Simulation summary

PBE gives Ge2Si5 (space group Cm) a computed widest gap in the density of states around EF of 0.540 eV and a computed energy gap between occupied and unoccupied states of 0.540 eV.